We ran SevenNet-l3i5 (machine-learned potential) on the (001) surface of HoB12 (Fm-3m) (7.4 Å film) and found that its surface energy σ is 3.05 J m-2.